Simulation summary

When B2BeCaRh2 (Cmmm, No. 65) is calculated with DFT-PBE, the total magnetic moment per atom is 0.0 μB/atom. We ran DFT-r2SCAN on CaZn2Si2 (I4/mmm) and found that its ρ_calc is 4.22 g/cm³, its ΔE vs. competing phases is 10 meV per atom, its cohesive energy is 3.21 eV/atom and its D(E_F) is 0.15 per eV per atom.